| Formula | Symmetry | System | Method | Result |
|---|---|---|---|---|
| Al₃Zn₂Y₃ | Cmcm | - | r2SCAN | magnetization M 0.10 Bohr magnetons per atom |
| FeB-type ZrGe | - | - | r²SCAN+rVV10 | bulk modulus B 136 GPa |
| Zr₆Hf₃N(061) surface | Cmc2₁ | - | r2SCAN | surface energy γ 1.89 J m-2 |
| Fe3Ir5 | Cmmm | (221) surface | RPBE | hydrogen adsorption energy calculated with the RPBE functional -0.43 eV; oxygen adsorption energy calculated with the RPBE functional 0.11 eV; RPBE adsorption energy difference E_ads(H) − E_ads(O) -0.54 eV |
| GaCo₆Mn₅ | Cmmm | - | r2SCAN | spin polarization of the current (negative for minority spin) 97 %; smallest principal plasma frequency 2.70 eV; intraband plasma frequency maximised over crystal directions 3.07 eV; ρλ figure of merit 17.0 10⁻¹⁶ Ω m²; ρλ figure of merit along the optimum axis 14.7 10⁻¹⁶ Ω m²; (ρλ)_max (worst axis) 19.4 10⁻¹⁶ Ω m² |
| Na3POS3 | Cmc21 | - | HSE06 | calculated minimum direct band gap 4.08 eV |
| Ga₄GeSb₂Te | I4̄ | - | r²SCAN+rVV10 | Wulff-averaged surface energy 0.74 J m-2; flatness of the minimum-surface-energy crystal shape 1; elongation of the equilibrium morphology 1.032; sphericity (Wulff construction) 0.94; E_f of a 5 nm nanoparticle -0.051 eV atom⁻¹ |
| W₃Ta(010) surface | Immm | - | r2SCAN | work function φ 4.78 eV |